Calculated properties

formula & case & theory & remark & reaction energy with the products still adsorbed, referenced to the separated reactants [eV] & E(separated products) − E(separated reactants) [eV] & net reaction energy with reactants and products at infinite separation and the surface annealed [eV] & energy cost of desorbing the volatile by-product [eV] \\
\hline
hydroxylated monoclinic HfO2(-111), with 2.3 terminal OH and 2.3 bridging OH per nm² & reaction O-H* + Ru(EtCp)2 → O-Ru(EtCp)* + EtCpH (Ru(EtCp)2 = bis(ethylcyclopentadienyl)ruthenium), 1.31 nm² cell & optB88-vdW//r2SCAN+rVV10 & not checked against measurements & 0.05 & 1.69 & 1.48 & 1.64 \\